Calculated properties

tetragonal Ti₃Pd₄ (I4/mmm) | PBEsol | volume: 15.2 Å^3/atom
trigonal Tl₂CrF₆ (P3̄m1) | PBEsol | enthalpy of formation: -2.22 eV atom⁻¹